[r2SCAN] NbAl3 (I4/mmm, No. 139), D0_22, constant P = 4 GPa, tension ∥ [001], other stress components relaxed, stress and strain relative to the hydrostatically compressed cell (remark: past the first instability in r2SCAN): relative change in volume ΔV/V0 under 17.5% tensile strain = 14.1 %, relative change in volume ΔV/V0 under 20% tensile strain = 16.2 %, relative change in volume ΔV/V0 under 22.5% tensile strain = 18.3 %, relative change in volume ΔV/V0 under 25% tensile strain = 20.4 %, relative change in volume ΔV/V0 under 27.5% tensile strain = 22.5 %, relative change in volume ΔV/V0 under 30% tensile strain = 24.6 %
[transition-state theory on r²SCAN+rVV10] amorphous Si2N2O with 1.7 NH2, 3.4 OH and 3.4 NH per nm², etch step (*NH)2(*O)Si(OH) + HF(g) + H2O(g) → (*NH)2(*O)SiF + H2O(g) + H2O(g) (HF replacing OH, with H2O as the proton's relay), at the Si that starts bonded to O at 1.62, O at 1.66, N at 1.70 and N at 1.73 Å, whose 1.62 Å bond breaks, 1.18 nm² cell (remark: this method missed its lab check on barriers; a higher saddle may lie on the way; its edge-sharing tetrahedra may be unusually reactive; one patch of a glass that a learned potential made; one site of one small amorphous model; the products lie above the transition state; the saddle may be that of another motion; the surface is metastable, as it has a lower form): log10 k (k in s⁻¹, reaction from the adsorbed state, 25 °C) = -11.6, log10 k (k in s⁻¹, reaction from the adsorbed state, 250 °C) = -1.7, log10 k (k in s⁻¹, reaction from the adsorbed state, 600 °C) = 3.5
[HISS] corundum (Al2O3), copper on the aluminum site, M_tot = 2 μ_B at q = 0, M_tot = 1 μ_B at q = -1 (remark: the carrier changes its orbital on the way; such barriers missed their lab check, and real ones can be far lower): classical hole trapping barrier from configuration-coordinate potential energy curves, defect charge -1 before capture = 0.61 eV, hole capture barrier from Marcus theory (initial charge state -1) = 0.49 eV
[HSE06 on r²SCAN geometries] glassy Ga2O3, O atom (bonded to 4 Ga at 1.91 to 2.14 Å), pristine, quenched model 5 (remark: such values missed their lab check; a learned potential made the glass): ¹⁷O QCC (C_Q) = 2.74 MHz
[ωB97M-V//ωB97X-D3(BJ)] gas-phase dissociative electron attachment e⁻ + Ni(OH)(dmap) → Ni(OH) + dmap⁻, dmap: 1-dimethylamino-2-propoxo (remark: not checked against measurements): thermodynamic threshold (T = 0 K) = 2.64 eV
[HSE06 ΔSCF on r²SCAN geometries] wurtzite AlN, silicon–germanium complex (Si_Al–Ge_Al), charge -2, atom: N with 1 Si at 1.65 Å and 2 Al at 1.82 to 1.83 Å, 1.7 Å from the defect (remark: such values missed their lab check): ΔBE(N 1s) vs. defect-free bulk = -1.97 eV
[PBEsol] In_2 cluster on the clean RuO2(110) surface, energetically preferred flat adsorption geometry (remark: the slab's magnetism may be an artefact): minimum In-In interatomic distance in the cluster = 3.63 Å, nearest-neighbour distance to surface O = 2.13 Å, Q_Bader of the cluster = 1.46 e, total Hirshfeld spin moment of the cluster = 0.0 μB, cluster/support interaction energy with the isolated cluster kept at its adsorbed geometry (positive for attraction) = 4.96 eV
[r²SCAN+rVV10] α-quartz SiO2(0001) surface with 9.7 F atoms/nm², etch step (*O)SiF3 + ClF3(g) → *OClF2 + SiF4(g) (ClF3 breaking the last Si-O back bond; once the site has reacted with 1 HF), 1.44 nm² surface cell (remark: this method missed its lab check on barriers; a higher saddle may lie on the way; a lower path may exist; the saddle covers only a later part of the step; the saddle covers only part of the step): reverse barrier from the adsorbed products = 1.64 eV
[r²SCAN on HSE06 geometries] monoclinic ZrO2 (P21/c), F on O's site next to Sr on Zr's site, charge 0, spin 1/2, on the O site with 3 Zr at a mean 2.09 Å, about C1 symmetry, nucleus: Zr with 7 O at 2.03 to 2.44 Å, 2.05 Å from the atom with the most spin (remark: this charge is never the stable one): ⁹¹Zr nuclear quadrupole coupling constant (NQCC) = 30.1 MHz, Voronoi atomic spin population ρ = -0.016 electrons
[LC-ωPBE-D3(BJ)/SMD//B3LYP-D4] wet-etch step in which aqueous F⁻ together with NH4⁺ breaks the Ge-Si bond of GeH(OH)2-SiH3 (cluster model for SiGe), associative reaction path, 1 M etchant as a preformed complex, 3 added explicit waters (remark: this method missed its lab check; the change with temperature is unreliable; ωB97M-V's barriers for Ge and SiGe are far above those from measured etch rates): log10 k (Eyring, per bond, k in s⁻¹, 80 °C, 1 M preassociated etchant) = -11.6
[r2SCAN] amorphous oxide with a metal composition of In:Ga:Zn = 1:4:1, Ga atom (bonded to 4 O; 3.76 Å from the defect) at interstitial H (charge +1; as a hydroxyl; nearest metals Zn at 2.5 Å, Ga at 2.6 Å, In at 2.6 Å, Ga at 2.8 Å and Ga at 2.8 Å) (remark: such values missed their lab check; a learned potential made the glass; includes a lasting rearrangement of the glass): ⁷¹Ga quadrupole coupling constant (C_Q) = 23.3 MHz, asymmetry parameter η of the electric field gradient tensor = 0.15
[r²SCAN+rVV10] interstitial hydrogen close to the interface of a-Al2O3 on 1L MoS2, 0.4 Å into the monolayer MoS2 from interface 1, bonded to 1 O at charge +1, bonded to 1 S at charge -1, Fermi level at the VBM of monolayer MoS2, against H2 molecules (remark: one site in one model; not checked against measurements): E_f (q = -1) = 3.03 eV
[DD-PBE0] fluorine-on-oxygen substitutional defect in amorphous indium-gallium-zinc oxide (In:Ga:Zn molar ratio of 2:3:1), O site originally coordinated by two Ga (1.88, 2.02 Å), Zn (2.12 Å) and In (2.22 Å), EF at the CBM, referenced to ½F2 and ½O2 (remark: a learned potential made the glass; not checked against measurements; one site in one model; includes a lasting rearrangement of the glass): E_f (q = +1) = -0.52 eV
[DD-PBE0 on HSE06 geometries] hafnon (HfSiO4), vacancy–silicon complex (V_O–Si_Hf), charge -1, spin 1/2, about C1 symmetry, nucleus: O with 2 Si at 1.66 to 1.74 Å and 1 Hf at 2.30 Å, 1.74 Å from the atom with the most spin: ¹⁷O Fermi contact term = -57.1 MHz, ¹⁷O anisotropic hfi parameter (A∥ − a)/2 = -7.12 MHz, quadrupolar coupling constant χ of oxygen-17 = -5.12 MHz, Voronoi atomic spin population ρ = 0.043 electrons
[r2SCAN] amorphous In-Ga-Zn oxide (In:Ga:Zn = 5:1:6), O atom (bonded to 3 In and 1 Zn at 2.06 to 2.35 Å), defect-free, quenched sample 5 (remark: such values missed their lab check; a learned potential made the glass): ¹⁷O QCC (C_Q) = 3.14 MHz, asymmetry parameter η of the electric field gradient tensor = 0.42
[DD-r²SCAN] β-Si3N4 (P63/m), P on Si's site next to P on Si's site, net spin 1 μB at charge +1 and 0 μB at charge 0, in a metastable form at charge +1 (remark: it has rearranged away from the named sites; one charge is never the lowest (negative U); such values missed their lab check): E(q = +1, Req of q = 0) − E(q = +1, Req of q = +1) = 1.33 eV, Huang–Rhys factor for lattice relaxation after the charge-state change 0 → +1, evaluated in charge state +1 = 27, ħω_eff, charge state q = +1, along the +1/0 configuration coordinate = 44 meV, E(q = 0, Req of q = +1) − E(q = 0, Req of q = 0) = 1.61 eV, Huang–Rhys factor for lattice relaxation after the charge-state change +1 → 0, evaluated in charge state 0 = 29, ħω_eff, charge state q = 0, along the +1/0 configuration coordinate = 51 meV